DFT results

Crystal  Case  Theory  Remark  Shortest Ir–Ir bond [angstrom]  d_max(Ir–Ir) [angstrom]  Ir–Cl bond length to the adsorbate [angstrom]
p(2×2)-O/Ir(111) (0.25 ML, fcc hollow)  surface Ir atom (bonded to 9 Ir, and to Cl of the adsorbate; 1.2 Å below the adsorbate-free surface's top heavy atom) beside intact adsorbed SiCl2, at a coverage of 0.98/nm²  r2SCAN+rVV10  a bond of the surface opens  2.70  2.77  2.46